Computed values

Crystal	Space group	Case	Method	Electron affinity [eV]
Mg₂CdTeSe₂(110) slab	Cmc2₁	top layer MgSe, then CdTe, from the bulk band edges	HSE06	3.75